| compound | symmetry | system | functional | length of lattice vector a [angstrom] | c [angstrom] | ⟨dNN⟩ (dopant site, 3-fold coordination) [angstrom] | relative change in volume per atom [%] |
|---|---|---|---|---|---|---|---|
| Ge3Si3N8 | P-6, No. 174 | substitutional oxygen impurity at the nitrogen site (ON) (next to 3 Si), 1 of 16 replaced | PBEsol | 7.895 | 2.997 | 1.809 | 1.697 |